Simulation summary

Crystal; Symmetry; Case; Method; Remark; Calculated band gap [eV]
SrPdAl3; No. 107; (100)-oriented surface, 10.8 Å slab; optB88-vdW; -; 0.0
Ti2Pt2InBi; No. 122; -; DFT-PBEsol; -; 0.7
Li3As; Immm; -; DD-RSH-CAM; -; 1.9
BaSiGe; No. 198; -; sX-LDA; -; 0.1
Hf2Ni2Zn3; No. 12; (100)-oriented surface, 4.1 Å slab; DFT-HSE06; -; 0.0
SrHF; No. 129; -; DFT (LDA); -; 2.4
Ba3Cu2O5; -; (010) slab, ~8 Å thick, indexed on the ordered crystal's axes, outermost Ba replaced by Sr; DFT-HSE06; -; 1.1
ZrSnS3Se; No. 31; 2D form, 2L; rMS-RPBEl; -; 0.4
Sc5FeZn4; P4/mmm; -; DFT-HSE06; -; 0.0
Ba2Y4Se5S; No. 12; -; DFT-r2SCAN; -; 0.0
Bi3AsS3; No. 11; (010)-oriented surface, 10.3 Å slab; DFT-r2SCAN; doubtful; 0.3
Sc3Ir2Cu; No. 123; (110)-oriented surface, 6.7 Å slab; DFT-HSE06; -; 0.0
La4BiAsPTe; P2/m; -; DFT-HSE06; -; 0.0
BaAgSb; -; (100) slab, ~7 Å thick, indexed on the ordered crystal's axes, outermost Ag replaced by Au; HISS; -; 0.0
Y2PdAg; No. 123; -; DFT-PBEsol; -; 0.0
Pd3Ni7; No. 12; (100)-oriented surface, 6.4 Å slab; DFT-r2SCAN; -; 0.0
YFeAl4; No. 51; (001)-oriented surface, 20.0 Å slab; DFT-PBEsol; -; 0.0
Hf4Se5Te3; No. 6; 2D form, layer number N = 1; rVV10; -; 0.0
Cd6Sn2S4Te3Se; No. 42; -; DFT-PBEsol; -; 0.0
LiYCu2P2; -; (10-10) film, about 14 Å thick, with Ag for the outermost Cu; DFT-HSE06; -; 0.0
InGa5Te4S2; No. 8; 2D form, 3L; HISS; -; 2.0
Co6Ni5; P-1; -; DFT-r2SCAN; -; 0.0
MnPt3O8; No. 166; 2D form, 2L; PBEsol+DMFT; not the ground state; 1.7
CaPtGeSi2; No. 107; (100)-oriented surface, 8.5 Å slab; DFT-HSE06; -; 0.0